DFT results

Q: What does HSE06 hybrid DFT give for V_O–La_Zr in monoclinic zirconium(IV) oxide?
A: The (+/2+) charge transition level above the VBM is 0.25 eV, the (+/2+) charge transition level below the CBM is 4.96 eV, the (0/+) charge transition level above the VBM is 3.94 eV, the (0/+) charge transition level below the CBM is 1.27 eV, the (−/0) charge transition level above the VBM is 4.51 eV and the (−/0) charge transition level below the CBM is 0.69 eV.